Calculated properties

We ran r2SCAN+rVV10, quasi-harmonic to first order on GaO (Pnnm) and found that its mean Grüneisen parameter at 300 K by r2SCAN is 0.43 and its thermal pressure coefficient at 300 K by r2SCAN is 0.98 MPa/K.